First-principles data

r²SCAN gives a Ti4CuBi2(1 0 1) slab in I4/mcm, no. 140 (10.9 Å thick film) a mean NN distance of 2.619 Å, an extent of the slab's atomic coordinates along the surface normal of 9.915 Å and a minimum atomic pair distance r_min of 2.387 Å.
r²SCAN gives a Fe2Pt4Ni3(1 0 0) slab in C2/m, no. 12 (7.8 Å thick film) a mean NN distance of 2.499 Å, an extent of the slab's atomic coordinates along the surface normal of 6.311 Å and a minimum atomic pair distance r_min of 2.419 Å.
r²SCAN gives the (010) surface of Ta11Nb in Cmmm (20.9 Å film) a mean NN distance of 2.817 Å, an extent of the slab's atomic coordinates along the surface normal of 18.53 Å and a minimum atomic pair distance r_min of 2.770 Å.
r²SCAN predicts that an Y6Ru5Ag(0 0 1) slab in Immm, no. 71 (7.2 Å thick film) has a mean NN distance of 2.897 Å, an extent of the slab's atomic coordinates along the surface normal of 5.053 Å and a minimum atomic pair distance r_min of 2.809 Å.
r²SCAN gives a MgPdGa(1 0 0) slab in I4mm, no. 107 (6.5 Å thick film) a mean NN distance of 2.608 Å, an extent of the slab's atomic coordinates along the surface normal of 4.896 Å and a minimum atomic pair distance r_min of 2.525 Å.
r²SCAN gives an ordered Hf2Ge0.5Si0.5(1 0 1) slab in P4/mcc, no. 124 (10.2 Å thick film) a mean NN distance of 2.727 Å, an extent of the slab's atomic coordinates along the surface normal of 8.667 Å and a minimum atomic pair distance r_min of 2.618 Å.
PBEsol predicts that the (100) surface of ScFeSi in I4/mmm (9.6 Å film) has a mean NN distance of 2.415 Å, an extent of the slab's atomic coordinates along the surface normal of 7.685 Å and a minimum atomic pair distance r_min of 2.283 Å.
r²SCAN predicts that a MgSc2Hf(1 1 0) slab in P4/mmm, no. 123 (9.0 Å thick film) has a mean NN distance of 3.035 Å, an extent of the slab's atomic coordinates along the surface normal of 6.835 Å and a minimum atomic pair distance r_min of 2.947 Å.
PBEsol predicts that the (10-11) surface of Zr6Mn7 in R-3m (12.5 Å film) has a mean NN distance of 2.499 Å, an extent of the slab's atomic coordinates along the surface normal of 12.01 Å and a minimum atomic pair distance r_min of 2.089 Å.
PBEsol gives a (100) slab of LuFe4Ge2 (approx. thickness 10 Å, Si instead of the outermost Ge) a mean NN distance of 2.369 Å, a vertical height h between the lowest and highest atoms of 10.04 Å and a distance from a substituted site to the nearest host atom in the film of 2.263 Å.
PBEsol predicts that an AuSn(0 0 1) slab in Pnma, no. 62 (11.1 Å thick film) has a mean NN distance of 2.801 Å, an extent of the slab's atomic coordinates along the surface normal of 9.171 Å and a minimum atomic pair distance r_min of 2.769 Å.
PBEsol gives the (010) surface of Co4PdNi in Amm2 (6.4 Å film) a mean NN distance of 2.367 Å, an extent of the slab's atomic coordinates along the surface normal of 5.381 Å and a minimum atomic pair distance r_min of 2.294 Å.
r²SCAN predicts that the (001) surface of Nb8Ir in Fmmm (13.7 Å film) has a mean NN distance of 2.764 Å, an extent of the slab's atomic coordinates along the surface normal of 11.41 Å and a minimum atomic pair distance r_min of 2.738 Å.
r²SCAN predicts that a RuIr3(1 1 1) slab in Pm-3m, no. 221 (8.8 Å thick film) has a mean NN distance of 2.650 Å, an extent of the slab's atomic coordinates along the surface normal of 6.515 Å and a minimum atomic pair distance r_min of 2.629 Å.
r²SCAN predicts that a HfNiSi(10-11) slab in R-3m, no. 166 (10.5 Å thick film) has a mean NN distance of 2.396 Å, an extent of the slab's atomic coordinates along the surface normal of 9.467 Å and a minimum atomic pair distance r_min of 2.213 Å.
r²SCAN predicts that a Ba2Ga3Si(11-20) slab in P-6m2, no. 187 (4.3 Å thick film) has a mean NN distance of 2.738 Å, an extent of the slab's atomic coordinates along the surface normal of 2.526 Å and a minimum atomic pair distance r_min of 2.364 Å.
r²SCAN predicts that a BaAuGe2(0 0 1) slab in Cmcm, no. 63 (11.2 Å thick film) has a mean NN distance of 2.769 Å, an extent of the slab's atomic coordinates along the surface normal of 9.281 Å and a minimum atomic pair distance r_min of 2.410 Å.
r²SCAN predicts that a NiAl2(1 0 0) slab in C2/m, no. 12 (6.4 Å thick film) has a mean NN distance of 2.534 Å, an extent of the slab's atomic coordinates along the surface normal of 4.720 Å and a minimum atomic pair distance r_min of 2.467 Å.
r²SCAN gives the (0001) surface of RuIr2Co2 in R-3m (10.5 Å film) a mean NN distance of 2.572 Å, an extent of the slab's atomic coordinates along the surface normal of 8.333 Å and a minimum atomic pair distance r_min of 2.561 Å.
r²SCAN gives a NbNiCuAl(1 1 0) slab in F-43m, no. 216 (6.3 Å thick film) a mean NN distance of 2.482 Å, an extent of the slab's atomic coordinates along the surface normal of 4.870 Å and a minimum atomic pair distance r_min of 2.401 Å.
PBEsol predicts that the (110) surface of MnRhCoSi in F-43m (4.1 Å film) has a mean NN distance of 2.390 Å, an extent of the slab's atomic coordinates along the surface normal of 2.449 Å and a minimum atomic pair distance r_min of 2.344 Å.
HSE06 predicts that a MgCd2STe2(0 1 0) slab in Imm2, no. 44 (19.9 Å thick film) has a mean NN distance of 2.625 Å, an extent of the slab's atomic coordinates along the surface normal of 18.15 Å and a minimum atomic pair distance r_min of 2.515 Å.
HSE06 gives an Al2B2P3As(11-20) slab in P3m1, no. 156 (8.8 Å thick film) a mean NN distance of 2.096 Å, an extent of the slab's atomic coordinates along the surface normal of 8.592 Å and a minimum atomic pair distance r_min of 1.849 Å.
PBEsol gives a Gd2AgZn(1 1 0) slab in P4/mmm, no. 123 (5.1 Å thick film) a mean NN distance of 2.943 Å, an extent of the slab's atomic coordinates along the surface normal of 2.661 Å and a minimum atomic pair distance r_min of 2.938 Å.
r²SCAN gives a Ca2LaRh(1 1 0) slab in Cmcm, no. 63 (11.2 Å thick film) a mean NN distance of 2.742 Å, an extent of the slab's atomic coordinates along the surface normal of 10.55 Å and a minimum atomic pair distance r_min of 2.361 Å.
r²SCAN predicts that a CaMg6Zn6(10-11) slab in P6/mmm, no. 191 (4.2 Å thick film) has a mean NN distance of 2.756 Å, an extent of the slab's atomic coordinates along the surface normal of 3.466 Å and a minimum atomic pair distance r_min of 2.604 Å.
PBEsol gives a (100) film of W5Mo4 (about 9 Å thick, with Ta for the outermost W) a mean NN distance of 2.650 Å, a vertical height h between the lowest and highest atoms of 7.999 Å and a distance from a substituted site to the nearest host atom in the film of 2.622 Å.
r²SCAN predicts that an Y2PdGe(0 1 0) slab in Amm2, no. 38 (5.8 Å thick film) has a mean NN distance of 2.773 Å, an extent of the slab's atomic coordinates along the surface normal of 4.132 Å and a minimum atomic pair distance r_min of 2.533 Å.
r²SCAN predicts that a LaYBi(1 0 0) slab in I4/mmm, no. 139 (8.9 Å thick film) has a mean NN distance of 3.175 Å, an extent of the slab's atomic coordinates along the surface normal of 7.463 Å and a minimum atomic pair distance r_min of 3.121 Å.
HSE06 gives a RbNaSe(1 0 0) slab in P4/nmm, no. 129 (4.8 Å thick film) a mean NN distance of 2.936 Å, an extent of the slab's atomic coordinates along the surface normal of 3.114 Å and a minimum atomic pair distance r_min of 2.796 Å.
PBEsol gives a Mn2PtNi9(0001) slab in P-3m1, no. 164 (12.3 Å thick film) a mean NN distance of 2.478 Å, an extent of the slab's atomic coordinates along the surface normal of 10.41 Å and a minimum atomic pair distance r_min of 2.463 Å.
PBEsol gives a (110) slab of W2IrRh (approx. thickness 8 Å, Cu instead of the outermost Rh) a mean NN distance of 2.621 Å, a vertical height h between the lowest and highest atoms of 5.589 Å and a distance from a substituted site to the nearest host atom in the film of 2.606 Å.